[r2SCAN+rVV10] bare Co(0001), inhibitor layer of aniline (bound by aniline → C6H6N* + ½ H2), 1.47 nm² cell, 0.7 molecules per nm²: fraction of the surface covered by the molecules' van der Waals spheres = 0.26, diameter of the widest opening = 7.9 Å, mean height of the molecules' top atoms above the surface = 2.6 Å
[DFT-r2SCAN] Mn at the coincidence interface of Mo(001) with TiN(001), substituting on the most open Mo site, one solute atom per 0.79 nm², matched at 8:9 surface cells, rotated by 45°, TiN strained by -0.7% and -0.7% (remark: not checked against measurements; an idealized interface, with no sites tried inside the TiN): segregation energy from a substitutional site in bulk Mo (negative if bound) = -0.04 eV
[rev-vdW-DF2//r2SCAN+rVV10] a-HfO₂ slab with 6.7 surface OH per nm², HfCl4 adsorbed on a full inhibitor layer of trimethoxy(propyl)silane (bound by Si(nPr)(OMe)3 + H* → SiC5H13O2* + CH4O; 2.5 per nm²), less one molecule per cell,, 1.19 nm² surface unit cell (remark: not checked against measurements; includes a rearrangement of the surface; one patch of a glass that a learned potential made): molecular adsorption energy (negative if bound) = -1.47 eV
[rev-vdW-DF2] the reaction CHNH2* → NH2* + CH* on Ru(10-15) (remark: not checked against measurements): reaction energy (each species adsorbed separately) = -1.20 eV